First-principles data

Hf2NiZn3 in Pmm2 by r2SCAN -> formation energy -0.30 eV/atom